fcc Ag symmetric tilt Σ5 (310)/[001] GB with Te solute, one solute atom per 1.07 nm² by r2SCAN meta-GGA (remark: not checked against measurements) => E_seg^FS (substitutional site in bulk Ag → as-cleaved surface site, negative = bound) -1.40 eV